Q: What does HSE06 on r²SCAN geometries give for a Zn atom (bonded to 4 O at 1.92 to 2.01 Å) in low-density amorphous InGaZnO$_4$ (4.75 g/cm³) (melt-quench model no. 8, without defects) (remark: such values missed their lab check; a learned potential made the glass)?
A: The quadrupole coupling C_Q of ⁶⁷Zn is 33.1 MHz.